At the rev-vdW-DF2 level, Sb4Te3 (space group R-3m, #166) (biaxially strained by -0.75% in the (0001) plane) shows a strain energy per atom of 0.828 meV/atom and a half-trace of the in-plane stress tensor (compression negative) of -0.535 GPa.
According to r2SCAN meta-GGA, CsRbK4Cl6 (space group C2/m, #12) (remark: doubtful) has a hole conductivity effective mass (directional harmonic mean) of 1.826 m_e.